{"compound": "TlInS2 (thallium indium sulfide)", "space_group": "No. 140", "method": "HSE06+D3", "magnetic moment [Bohr magnetons per atom]": 0.00}
{"compound": "La2Ga2I (lanthanum gallium iodide)", "space_group": "No. 187", "method": "r²SCAN", "E_form [eV per atom]": -1.09}
{"compound": "Si3AsP2Cl3", "space_group": "No. 157", "method": "r2SCAN+rVV10", "density ρ [g/cm3]": 2.60, "E_hull (compound itself excluded from the hull) [meV/atom]": 24, "cohesive energy E_c [eV per atom]": 3.86}
{"compound": "Na-Mg-Bi compound NaMgBi", "space_group": "No. 189", "method": "r²SCAN", "magnetic moment [Bohr magnetons per atom]": 0.00}